DFT results

Q: What does HSE06-D3(BJ)//r²SCAN+rVV10 give for the reaction O-H* + WF6 → O-WF5* + HF (first ligand exchange) on hydroxylated wz-ZnO(0001) with 5.6 bridging OH per nm² (1.08 nm² slab cell) (remark: not checked against measurements; the polar slab has an unscreened field)?
A: The energy of the separated products relative to the separated reactants is -1.86 eV, the energy change from the separated reactants to the separated products, at the energetically preferred site found is -2.03 eV, the reaction energy excluding product desorption (separated reactants to adsorbed products) is -2.56 eV and the energy needed to release the adsorbed product into the gas phase is 0.70 eV.

Q: What does rev-vdW-DF2 give for the elementary step Ir(cyclo[C(CH2)CHCHCHCH])(CHD)* → Ir(CHD)* + cyclo[C(CH2)CHCHCHCH]* over Ir(111) (chd: 1,3-cyclohexadiene)?
A: The iridium-carbon distance in the activated complex (bond being broken) is 2.64 angstrom, the ν‡ (magnitude of the imaginary frequency, fixed slab) is 185 cm⁻¹, the net adsorbate charge at the transition state from Bader analysis is 0.07 e and the zero-point energy contribution to the forward activation barrier is -0.06 eV.